GGA-PBEsol predicts that the (10-10) surface plane of hexagonal diamond elemental tin (hydrogen-terminated film, 4.0 Å thick) has an E_surf with the bulk solid and H2 molecules as reference states of 0.381 J/m^2.

optB88-vdW gives the (001) surface plane of dicalcium cuprate (Ca2CuO3) (Immm) (12.0 Å thick film) an E_vac − EF of 2.86 eV.

GGA-PBEsol gives HgZnSSe (R3m) (remark: doubtful: the gap is so narrow that the bands may be inverted) a conduction-band effective mass of 0.03 m0.

r²SCAN predicts that the (110) surface plane of YSc2N3 (I4/mmm) (6.9 Å thick film) has a surface energy σ of 1.13 J/m^2.